First-principles data

| Crystal | Space group | Case | Theory | Remark | Result |
|---|---|---|---|---|---|
| ordered Si0.5Ge0.5 | #187 | point defect As_Ge (site 1 of 3), 1 in 24 | r2SCAN | - | a 3.908 angstrom; unit cell dimension c 19.36 angstrom; average nearest-neighbor distance at the 4-coordinate dopant site 2.468 angstrom; volume change per atom 0.140 % |
| Ca2RuAg3O6 | C2/m | Cd substituting for Ag (3-fold site), 1 in 9 | GAM | not the ground state; doubtful: it includes the strain energy of another functional's geometry | substitutional energy -0.58 eV |
| FeAsSe | P21/c | (010) surface, 11.6 Å film | PBEsol | - | workfunction 4.70 eV |
| AlPt2CaSi | #129 | (100)-oriented surface, 12.4 Å film | r2SCAN | - | nearest-neighbor distance averaged over all atoms 2.556 angstrom; film thickness (nucleus to nucleus) 10.56 angstrom; shortest interatomic distance 2.346 angstrom |
| ZnFe4Ta | #216 | - | r2SCAN | - | density of states within about 0.4 eV of the Fermi energy 0.636 states/eV per atom; degree of spin polarisation around EF -8.89 %; maximum local spin moment 2.219 μ_B |
| Ni5SnAs2 | - | (001) film, about 11 Å thick (on the ordered crystal's own axes) | MS1 | - | workfunction 4.96 eV |
| TaFr2OCl5 | #107 | (100)-oriented surface, 10.6 Å film | r2SCAN | - | valence band maximum below the vacuum level 6.96 eV |
| ZrS2I2 | P-1 | - | PET-OMAD-S+D3(BJ) (machine-learned potential) | - | lowest optical phonon frequency at Γ (imaginary shown as negative) 55.55 cm-1 |
| CaLiAs | - | (001)-oriented film, about 8 Å thick, with Ba for the outermost Ca | SOGGA | - | electron affinity 1.36 eV |
| kyanite (Al2SiO5) | P-1 | In substituting for Si (site 1 of 2), 1 in 4 | optB88-vdW | - | net spin magnetisation per cell 1 μ_B; maximum local spin moment 0.366 μ_B |
| Pb3S2Te | #15 | - | r2SCAN | - | shortest interatomic distance 2.902 angstrom |
| WSnCdO6 | #102 | - | HSE06 | - | calculated electronic band gap 3.68 eV |
| cubic tripotassium bismuthide | - | neutral point defect Cu_i, 32-atom cell | HSE06 | - | maximum local spin moment 0.021 μ_B |
| CoHf4P | #124 | - | PBEsol+DMFT | - | highest long-lived on-site d-electron moment in the paramagnetic (PM) phase 0.109 μ_B; max. instantaneous d moment 1.434 μ_B; mass enhancement m*/m 1.052 |
| AlPt2Ti | - | (110)-oriented film, about 8 Å thick, with Ga for the outermost Al | PBEsol | doubtful | net spin moment 0.16 μB per atom |
| Ta2O5 | Cmmm | Er substituting for Ta, 1 in 12 | PBEsol | doubtful | net spin magnetisation per cell 4.535 μ_B; maximum local spin moment 3.115 μ_B |
| fluorite-type In2Au | - | point defect Ru_In, 12.5% Ru | MGGAC | doubtful | net spin magnetisation per cell 1.95 μ_B |
| Al4N3P | #156 | (11-20)-oriented surface, 8.2 Å film | PBEsol | - | valence band maximum below the vacuum level 4.50 eV |
| α-Sn | Fd-3m | Ir substituting for Sn, 1 in 32 | PBEsol | - | substitutional energy 1.45 eV |
| Al9NbTi2 | #12 | point defect Ga_Al (site 2 of 5), 1 in 27 | r2SCAN | - | density of states within about 0.4 eV of the Fermi energy 0.329 states/eV per atom |
| Cs2PdH2 | Pnnm | neutral Pd vacancy, 30-atom cell | r2SCAN | - | average outward displacement of the defect's nearest neighbors 0.244 angstrom; largest atomic shift in the host crystal 0.270 angstrom |
| Mg17Ba2 | #166 | neutral point defect V_Ba, 38-atom cell, Ba-rich | MACE-MPA-0 (machine-learned potential) | - | formation energy E_f 2.49 eV |
| CoMnO3 | R-3 | V substituting for Mn, 1 in 8 | HSE06 | doubtful | calculated largest spacing between adjacent energy levels near the Fermi level 2.134 eV |
| Zn5Pd6Mg | #65 | - | PET-OMAD-S (machine-learned potential) | - | enthalpy of formation -0.61 eV per atom |
| VLiSe2 | #160 | (11-20)-oriented surface, 13.4 Å film | PBEsol | - | calculated electronic band gap 0.36 eV |
| C54 TiSi2 | Fddd | - | r2SCAN-L | - | density of states within about 0.4 eV of the Fermi energy 0.370 states/eV per atom |
| wolframite-type magnesium molybdate | #13 | (001)-oriented surface, 4.9 Å film | HSE06 | - | surface formation energy 0.53 J m⁻² |
| Al9Cu2Pt4 | #2 | - | r2SCAN | - | a 4.204 angstrom; lattice constant b 6.639 angstrom; unit cell dimension c 8.815 angstrom |
| Sc8Si3Te4Se | #166 | - | optB88-vdW | - | density of states within about 0.4 eV of the Fermi energy 0.368 states/eV per atom |
| Pt2HfS6 | #148 | point defect Bi_Hf, 1 in 4 | vdW-DF-cx | doubtful: the moment doesn't fit the electron count, so bands are partly filled on this k-mesh | net spin magnetisation per cell 0.673 μ_B; maximum local spin moment 0.052 μ_B |
| Rh2Ti2Y | #139 | (100)-oriented surface, 8.4 Å film | PET-OMAD-S (machine-learned potential) | - | surface formation energy 1.65 J m⁻² |
| CuCoTi6 | #139 | (100)-oriented surface, 10.5 Å film | PBEsol | - | surface formation energy 1.99 J m⁻² |